Calculated properties

With r²SCAN+rVV10 with HSE06 band edges, we obtain for a Mo vacancy ($\mathrm{V_{Mo}}$) in MoTe$_2$ (P$\bar{6}$m2, No. 187) (on the 2g position, fractional coordinates 0, 0, 0.25) (remark: further charges may be stable) a zero-phonon line (ZPL) for hole capture at q = -1 of 0.70 eV, a structural relaxation energy after a defect of charge -1 captures a hole of 0.10 eV, an average phonon energy ⟨ħω⟩ for hole trapping at a defect of charge -1 of 12 meV, a lower bound to the Huang-Rhys S factor for hole capture at a centre in charge state -1 of 8.5, a classical hole capture barrier (q = -1) of 0.91 eV and a vertical emission energy for radiative hole capture by the -1 state of 0.60 eV.